Simulation summary

potassium zinc oxide K$_4$ZnO$_3$ [No. 2], (010) surface plane by r2SCAN → surface energy 0.30 J/m2
Nb<sub>8</sub>O [Fmmm, orthorhombic], (311)-oriented surface by r2SCAN → surface energy 2.48 J/m2
Zr<sub>2</sub>HfPS<sub>4</sub> [R-3m, rhombohedral], (0001)-oriented surface by r2SCAN → surface energy 0.04 J/m2
BiNaS<sub>2</sub> [Fdd2, orthorhombic], (101)-oriented surface by r2SCAN → surface energy 0.33 J/m2
Ru<sub>4</sub>WZrSc<sub>2</sub> [R-3m, rhombohedral], (01-12)-oriented surface by r2SCAN → surface energy 2.53 J/m2
Zn<sub>2</sub>SiSe<sub>4</sub> [I-4, tetragonal], (123)-oriented surface by r2SCAN+rVV10 → surface energy 0.73 J/m2
WSr<sub>6</sub>O<sub>6</sub>F<sub>6</sub> [R-3, rhombohedral], (3-1-21)-oriented surface by r2SCAN+rVV10 → surface energy 0.70 J/m2
Be<sub>11</sub>GeSe<sub>12</sub> [P-31m, trigonal], (0001)-oriented surface by r2SCAN (remark: perhaps lowered by a distortion) → surface energy 0.04 J/m2